* thermal MoCl4–SiCl4–H2 ABC ALD cycle for MoSi2 on the Mo/Si-terminated (110) face of tetragonal MoSi2, doses: 10 Pa for 2 s then 100 Pa for 10 s then 100 Pa for 10 s, with 5 s purges: a mean-field microkinetic model on optB88-vdW//rev-vdW-DF2 (worse than guessing on published processes) (remark: this model missed its lab check; no growth of MoSi2; that may be false, as this functional puts deposition too far uphill) net Mo GPC at 100 °C 0.00 atoms/nm², net Si GPC at 100 °C 0.00 atoms/nm², net Mo GPC at 200 °C 0.0073 atoms/nm², net Si GPC at 200 °C -0.0079 atoms/nm², net Mo GPC at 300 °C 0.060 atoms/nm², net Si GPC at 300 °C 0.00 atoms/nm²